compound  space group  theory  result
NiTiSiO₅  P2₁/c  r²SCAN+U  mean atomic volume 11.2 Å³/atom
Ba₂Al₂Se₅  C2/c  PET-MAD, harmonic, on a structure that the potential relaxed and DFT didn't  lowest zone-center optical phonon frequency (MLIP, imaginary shown as negative) 24 cm-1; maximum phonon frequency at Γ from a machine-learned interatomic potential (no NAC) 420 cm-1; minimum phonon frequency over cell-doubling q-points with a machine-learned interatomic potential (negative values denote imaginary frequencies) 9 cm-1; frequency of the most unstable phonon mode with a machine-learned interatomic potential (negative, or 0 if all modes are stable) 0 cm-1; upper limit of the phonon spectrum predicted by an ML potential 429 cm-1; average vibrational frequency calculated with a machine-learned force field 159 cm-1
CsBaBi  Pnma  r2SCAN  electronic part of the relative permittivity at the r²SCAN level 6.89
LaMg₃InAs₄  P6₃mc  r²SCAN+rVV10  calculated direct gap Eg^dir 0.98 eV